Simulation summary

Sr-åkermanite (Sr2MgSi2O7) [P-421m] by optB86b-vdW → formation energy from the elements -3.15 eV atom⁻¹ [observed: formation enthalpy = -921.74 kcal/mol, or -3.3309 eV/atom (298 K)]
AlPd2 [Pnma] by optB86b-vdW → formation energy from the elements -0.83 eV atom⁻¹